Simulation summary

1. thermal-mode ALD Ru on Ru(10-15) (precursor: Ru(Me-amd)2(CO)2, co-reactant: O3), doses: 10 Pa for 2 s then 100 Pa for 10 s, with 5 s purges, Me-amd: N,N'-dimethylacetamidinate: a mean-field microkinetic model on r2SCAN+rVV10//rev-vdW-DF2 (worse than guessing on published processes) (remark: this model missed its lab check; every site acts as a step edge in the model; the precursor already loosens a ligand as it lands; the model has no sink for the precursor's carbon, so any that stays limits growth; saturation is unsure, as dense layers rebuild the surface; no growth of Ru, with solid RuO2 favoured; that may be false, as this functional puts deposition too far uphill) net Ru growth per cycle at 100 °C 0.00 atoms/nm², net Ru growth per cycle at 200 °C 0.00 atoms/nm²